Simulation summary

B1 caesium hydride / PBE / formation energy per atom: -0.16 eV per atom; vs experiment: formation enthalpy = -0.2808 eV/atom (298 K)
orthorhombic cupric sulfide / r2SCAN / formation energy per atom: -0.28 eV per atom; vs experiment: CuS (hexagonal, P63/mmc): formation enthalpy = -53 kJ/mol, or -0.275 eV/atom
d-type potassium copper trifluoride / PBE / formation energy per atom: -2.09 eV per atom
BaCaBe4N4 (space group I422) / r2SCAN+rVV10 / formation energy per atom: -1.20 eV per atom
LiTl2ScCl6 (space group Fm-3m) / r2SCAN+rVV10 / formation energy per atom: -1.95 eV per atom
NaBeP (space group P-6m2) / r2SCAN+rVV10 / formation energy per atom: -0.56 eV per atom
BeBON (space group P3m1) / PBE / formation energy per atom: -1.83 eV per atom
Fe5Ti3O12 (space group P1) / r2SCAN / formation energy per atom: -2.33 eV per atom
ordered Cs0.5Li0.5Cl (space group P4/nmm) / r2SCAN0 / formation energy per atom: -2.20 eV per atom
V3Mo3Ge2 (space group R32) / r2SCAN / formation energy per atom: -0.36 eV per atom
YAcO2Cl2 (space group Pmc21) / r2SCAN / formation energy per atom: -3.46 eV per atom
Lu3Pt4Si4 (space group Immm) / r2SCAN / formation energy per atom: -1.15 eV per atom
Tl4(CO3)ICl (space group Pmm2) / r2SCAN+rVV10 / formation energy per atom: -1.09 eV per atom
Ba2ThSb4 (space group R-3m) / r2SCAN / formation energy per atom: -1.04 eV per atom
Sr2Sn (space group Pnma) / PBE / formation energy per atom: -0.63 eV per atom
MnSeO4 (manganese(II) selenate) (space group Cmcm) / r2SCAN+rVV10 / formation energy per atom: -1.23 eV per atom
TlF (space group Fm-3m) / PBE / formation energy per atom: -1.69 eV per atom; vs experiment: formation enthalpy = -326 kJ/mol (NaCl type)
KAg3F3 (space group C2/m) / r2SCAN / formation energy per atom: -1.51 eV per atom
Rh2CuSi (space group Fm-3m) / r2SCAN / formation energy per atom: -0.57 eV per atom
LuMgBC2 (space group R3m) / r2SCAN / formation energy per atom: -0.20 eV per atom
Mn4Au5Sn4 (space group P-43m) / r2SCAN / formation energy per atom: -0.18 eV per atom
CaGeO3 perovskite (space group Pnma) / PBE / formation energy per atom: -2.21 eV per atom; vs experiment: CaGeO3 (triclinic, P-1): formation enthalpy = -1285.3 kJ/mol (298 K)
Li2BeCl4 (space group I-42m) / r2SCANh / formation energy per atom: -1.91 eV per atom; vs experiment: Li2BeCl4 (phase not stated): formation enthalpy = -1320 kJ/mol (298 K)
K2CoO2 (space group P21/c) / r2SCAN / formation energy per atom: -1.36 eV per atom
LiNbN2 (space group R-3m) / r2SCAN+rVV10 / formation energy per atom: -1.15 eV per atom
Co(OH)F (cobalt hydroxyfluoride) (space group Pmn21) / r2SCAN / formation energy per atom: -1.54 eV per atom
ScCoAl (space group Pnma) / r2SCAN / formation energy per atom: -0.42 eV per atom
tetragonal Sr2CoOsO6 / r2SCAN / formation energy per atom: -2.10 eV per atom
Rb2TeS2 (space group Imm2) / r2SCAN+rVV10 / formation energy per atom: -0.96 eV per atom
Li4(BF4)3F (space group R3) / PBE / formation energy per atom: -2.96 eV per atom
Ca2Al2O5 (space group Ima2) / r2SCAN / formation energy per atom: -3.31 eV per atom; vs experiment: Ca2Al2O5 (phase not stated): formation enthalpy = -704 kcal/mol (298 K)
LiFe4AlO8 (space group R3m) / r2SCAN / formation energy per atom: -1.99 eV per atom